r²SCANh gives monoclinic Mg24IrMo6ReN32 (space group Cm) a computed band gap of 1.3 eV.
HSE06 hybrid DFT predicts that orthorhombic ordered Ga0.75Al0.25N (space group Cmc2_1) has a computed band gap of 3.8 eV. When Ga0.75Al0.25N (alloy, amorphous) is measured, the optical gap is 4.1 eV (film, from transmission cutoff near 300 nm, UV-visible transmission).